Q: What does DFT-r2SCAN give for Ba substituting for K (Ba_K) in KAcCl₄ [P4/mmm, No. 123] (1/4 substitution)?
A: The a-axis lattice constant is 5.022 Å, the unit cell dimension c is 7.354 Å, the average distance from the dopant site to its 8 nearest neighbors is 3.142 Å and the relative variation of the volume per atom is 0.626 %.

Task: estimate the DFT-r2SCAN result for Si substituting for P (Si_P) (site 3 of 3) in Al₄NP₃ [R3m, No. 160] (1/12 substitution).
Answer: a-axis lattice constant 3.679 Å, unit cell dimension c 36.75 Å, average distance from the dopant site to its 4 nearest neighbors 2.396 Å and relative variation of the volume per atom 0.526 %